{"compound": "Hf5P5O2", "space_group": "C2/m", "method": "SevenNet-0 (machine-learned potential)", "remark": "doubtful: it relaxed to a cell whose proportions differ from the given one's by over 8%", "ΔHf [eV/atom]": -1.65}
{"compound": "Pt4GeSi3", "space_group": "Pm", "system": "+2.4% biaxial strain in the (100) plane", "method": "DFT (PBE)", "unit-cell parameter a [Å]": 5.583, "b-axis lattice constant [Å]": 3.747, "lattice parameter c [Å]": 6.177, "mass per unit volume [g/cm3]": 12.05, "⟨dNN⟩ [Å]": 2.445, "minimum distance from Pt to its nearest neighbors [Å]": 2.403}